Simulation summary

Q: What does r2SCAN+U give for Li₃Fe₅O₈ (lithium iron oxide) [C2/m]?
A: The formation energy from the elements is -1.8 eV per atom.

Q: What does PBEsol give for SrNb₃O₆ (strontium niobium oxide) [R32]?
A: The volume is 14 Å³ per atom.

Q: What does r2SCAN+rVV10 give for Fr₂CdSnPo₄ [Fddd]?
A: The formation energy from the elements is -0.6 eV per atom.

Q: What does r²SCAN give for intermetallic Mn₄RuAu [P4/mmm]?
A: The magnetic moment is 0.0 μB per atom.

Task: estimate the r2SCAN+rVV10 result for RbNaAu2O4 [Cmmm].
Answer: mass density 6.86 g/cm³ and cohesive energy per atom 3.48 eV per atom

When MnF2 (rutile, P42/mnm) is measured, the ordered moment is 5 μB (for Mn).
Task: estimate the r2SCAN+U result for MnF₂ (manganese fluoride) [Aea2].
Answer: maximum atomic magnetic moment μ_max 4.27 Bohr magnetons, magnetic polarization J 0.00 T and energy advantage of parallel spin alignment over the best alternative arrangement -12 meV per magnetic atom

Q: What does PBE give for CrMn₂Fe₂B₅ (chromium manganese iron boride) [Cmcm]?
A: The mass density is 6.59 g/cm³, the energy relative to the most stable decomposition products is 15 meV per atom, the cohesive energy per atom is 5.74 eV per atom and the DOS(EF) is 0.60 per eV per atom.

As measured, ZrOS (phase not stated) has a density of 4.87 g/cm³.
Task: estimate the r²SCAN result for tetragonal ZrOS.
Answer: mass density 5.60 g/cm³